Simulation summary

DFT (PBEsol) run on Al₆Ni₅Pt (Pmmm), neutral O at an interstitial site, relative to the pure elements, supercell of 24 atoms finished: E_f = -1.31 eV
DFT (r2SCAN) run on Ga₃Pd₄La₂Si (C222), neutral Ga vacancy (5-fold site), 30-atom simulation cell finished: average nearest-neighbor outward relaxation at the defect site = -0.121 angstrom, maximum displacement of a host atom from its unrelaxed position = 0.301 angstrom
DFT (r2SCAN) run on Ti₄MgN₅ (001) (Immm), 14.9 Å thin film finished: density of states N(E) averaged over approximately EF ± 0.2 eV = 0.391 states/eV per atom
SOGGA run on zircon-type hafnium silicate, Ru-on-Hf substitution, 1 in every 8 substituted finished: net μ_spin per cell = 4 μ_B, max. atomic spin moment ms = 2.804 μ_B
r2SCAN+rVV10+SOC run on Zn₄MoTi₅ (P4/mmm), neutral Zn-on-Ti antisite (site 2 of 3), relative to the pure elements, supercell of 40 atoms (remark: doubtful: it includes the strain energy of another functional's geometry) finished: E_f = 0.49 eV
rVV10 run on As₂OS₂ (P1), neutral As vacancy (site 4 of 4), relative to the pure elements, supercell of 30 atoms finished: E_f = 1.68 eV
r2SCAN+D3(BJ)+SOC run on Nb₂TaSi₂ (P4/mbm), neutral Ta vacancy, 30-atom simulation cell finished: density of states N(E) averaged over approximately EF ± 0.4 eV = 0.401 states/eV per atom
mBEEF run on Sn₄Pt₃ (001) (C2/m), 5.4 Å thin film finished: work function Φ = 4.70 eV
PET-OMAD-S (machine-learned potential) run on Ba3Pd4Au4 (I-42m), neutral Ba vacancy, 33-atom cell, from the pure elements finished: E_f = 2.95 eV
HSEsol run on Zn₂GeTe₄ (101) (I4̄2m), 5.3 Å thin film (remark: doubtful: it includes the strain energy of another functional's geometry) finished: surface formation energy = 0.25 J m⁻²
PBEsol+DMFT run on PdV₆Sb (Pm3̄), Pt-on-Pd substitution, 1 in every 4 substituted finished: maximum PM-phase persistent d-shell moment = 0.429 μ_B, maximum short-time (τ = 0) d-shell moment = 1.952 μ_B
PBEsol+DMFT run on PtCo (I4₁/amd) finished: maximum PM-phase persistent d-shell moment = 1.162 μ_B, maximum short-time (τ = 0) d-shell moment = 1.756 μ_B, quasiparticle mass enhancement = 2.556
DFT-LDA run on Mg₂Cu₄SiGeSe₇S (Pm) finished: conduction-band effective mass = 0.11 m0
r2SCAN+D3(BJ)-ATM run on ordered Zr₀.₇₅Ti₀.₂₅N (P1̄), neutral Ti vacancy, 32-atom simulation cell finished: density of states N(E) averaged over approximately EF ± 0.4 eV = 0.304 states/eV per atom
HISS+SOC run on TlCO₂H (Pnna) finished: calculated minimum direct band gap = 4.889 eV
HISS run on Pb5S3Te2 (R-3m), (010) surface, 6.5 Å film (remark: doubtful: it includes the strain energy of another functional's geometry) finished: surface formation energy = 0.51 J m⁻²